{"formula": "Ta3Au2C2", "sg": "R-3m", "case": "(0001) surface", "xc": "r2SCAN meta-GGA", "surface energy [J/m2]": 1.27}
{"formula": "orthorhombic ordered K0.5Li0.5C", "sg": "Pmmn", "xc": "HSE06 hybrid DFT", "calculated least direct gap [eV]": 5.36}
{"formula": "orthorhombic Cs2AgSbTe4", "sg": "Fddd", "case": "neutral Ag vacancy, at the Ag-rich extreme", "xc": "r2SCAN meta-GGA", "formation energy [eV]": 0.79}
{"formula": "hexagonal K2Hg", "sg": "P63/mmc", "case": "(10-10) surface plane", "xc": "r2SCAN+rVV10", "work function [eV]": 2.43}